{"formula": "Nb5Si", "sg": "Cmmm", "xc": "DFT-r2SCAN", "volume-normalised absorption cross-section of a small spherical particle in water over 400–700 nm [μm²/μm³]": 12, "volume-normalised absorption cross-section of a small spherical particle in water over 700–1350 nm [μm²/μm³]": 3.0}
{"formula": "Mg2SeS", "sg": "P-4m2", "xc": "r2SCAN shifted to the HSE06 gap", "long-wavelength index of refraction": 2.03, "high-frequency relative permittivity": 4.10, "n(589 nm)": 2.09, "static electronic birefringence": 0.005, "birefringence Δn at 589 nm": 0.006, "Abbe number": 21}